First-principles data

We ran DFT (LDA) on MoTe2 in P-6m2, #187 and found that its m_e* is 0.48 m₀.
When In2Sb2TeS5 in Cm, #8 is calculated with r2SCAN+D3(BJ)-ATM, the m_e* is 0.38 m₀.
We ran v2-sregTM on a nanosheet of BSe in Fmm2, #42 (2 layers) (remark: doubtful) and found that its m_e* is 0.31 m₀.
When In2SeS in P2/m is calculated with DFT (r2SCAN) (remark: doubtful), the m_e* is 0.31 m₀.
When Ag2SnSe3 in Cmc21, #36 is calculated with hybrid DFT (HSE06), the m_e* is 0.10 m₀.
We ran optB88-vdW on YInCu2Sn2S6 in C2, #5 and found that its m_e* is 0.57 m₀.
We ran DFT (r2SCAN) on Hf2ZrS3Se3 in P31m, #157 and found that its m_e* is 0.59 m₀.
We ran MS-PBEl on Na2CdTiO4 in I-4, #82 and found that its m_e* is 0.66 m₀.
When Mg4ZnS4Te in Cm, #8 is calculated with DFT (r2SCAN), the m_e* is 0.25 m₀.
When CsCdBiBr6 in P312, #149 is calculated with DFT-PBEsol (remark: doubtful), the m_e* is 0.90 m₀.
We ran DFT-PBEsol on YScC3N6 in Cm, #8 and found that its m_e* is 0.88 m₀.
When Cu2HfS3 in P21/m, #11 is calculated with DFT (r2SCAN) (remark: doubtful), the m_e* is 1.00 m₀.
When Cs5CuSb2 in R-3m, #166 is calculated with DFT-PBEsol, the m_e* is 0.20 m₀.
We ran DFT-PBEsol on B4PAs2Sb in R3m and found that its m_e* is 0.31 m₀.
When BiSbV2O8 in I-4, #82 is calculated with DFT-PBEsol, the m_e* is 0.97 m₀.
When TiSi2C3 in Imm2, #44 is calculated with DFT (r2SCAN), the m_e* is 0.38 m₀.
We ran SOGGA on BaSr3O8 in Immm, #71 and found that its m_e* is 0.60 m₀.
When a sheet of Mo2S2SeTe in C2/m (3 layers) is calculated with r2SCAN+rVV10, the m_e* is 0.61 m₀.
We ran r2SCAN+rVV10 on Pb4SnSe2Te3 in Imm2 and found that its m_e* is 0.15 m₀.
When SrCa3Se4 in Imma, #74 is calculated with DFT (r2SCAN), the m_e* is 0.40 m₀.
We ran TM on Sr5S4Se in C2/m, #12 (remark: doubtful) and found that its m_e* is 0.41 m₀.
We ran TM on HfZr3O8 in P422, #89 and found that its m_e* is 0.93 m₀.
We ran HSE12 on Rb3TaSe2Po2 in Fmm2, #42 and found that its m_e* is 0.90 m₀.
When Ca2SnSe4 in Pbam, #55 is calculated with HSEsol, the m_e* is 0.28 m₀.
We ran DFT (r2SCAN) on Ba2SiSe2S3 in Cm, #8 (remark: doubtful) and found that its m_e* is 0.59 m₀.
When Cu2GeO3 in Cc, #9 is calculated with r2SCAN+D3(BJ), the m_e* is 0.73 m₀.
When Ag2PdCoF6 in P-1, #2 is calculated with DFT (r2SCAN) (remark: doubtful), the m_e* is 3.14 m₀.
We ran DFT-PBEsol on ScAsO3 in R3m and found that its m_e* is 1.07 m₀.
We ran MS0 on B2NP in Pmn21, #31 and found that its m_e* is 0.70 m₀.
When YTaO4 in I41/amd, #141 is calculated with TASK, the m_e* is 1.05 m₀.
When SiSbTe3 in R-3, #148 is calculated with optPBE-vdW, the m_e* is 0.12 m₀.
We ran hybrid DFT (HSE06) on CsKZnSn in Ama2, #40 and found that its m_e* is 0.63 m₀.